{"compound": "surface step AlH(CH3)2(ads) → AlH(CH3)(ads) + CH3(ads) on Al/Co-terminated CoAl(110) with a preadsorbed Cl coverage of 6.6 nm⁻²", "system": "surface cell area 0.91 nm²", "method": "r2SCAN+rVV10//rev-vdW-DF2", "remark": "the same calculation in rev-vdW-DF2 missed its lab check on clean surfaces' barriers; the barrier may be too high, as the path starts above the reactants' lowest state; the slab's lower magnetic state isn't used; further bonds break past the saddle", "activation energy from the adsorbed reactant [eV]": 0.41, "apparent activation energy relative to the gas-phase reactant [eV]": -1.85}
{"compound": "PFO(ads) → PF(ads) + O(ads) on the Rh(100) surface", "method": "optB88-vdW//rev-vdW-DF2", "remark": "the same calculation in rev-vdW-DF2 missed its lab check", "activation energy from the adsorbed reactant [eV]": 1.20}
{"compound": "*CH3CH → *CH2CH + *H on Ni2Al3(10-11) (Al-terminated)", "method": "RPBE//rev-vdW-DF2", "activation energy from the adsorbed reactant [eV]": 1.19}
{"compound": "the reaction PtF2* → PtF* + F* on Pt(111)", "method": "r2SCAN+rVV10//rev-vdW-DF2", "remark": "the same calculation in rev-vdW-DF2 missed its lab check", "activation energy from the adsorbed reactant [eV]": 0.45}